| Crystal | Symmetry | Case | Functional | Remark | Vertical photoionization energy for electron emission from charge state -2 [eV] |
|---|---|---|---|---|---|
| ordered Hf0.5Zr0.5O2 | Pc, #7 | W_{Hf}-H_{i}, net spin 2 μB at charge -1 and 1 μB at charge -2, in a metastable form at charge -2 | HSE | such energies were too low in their lab check | 2.12 |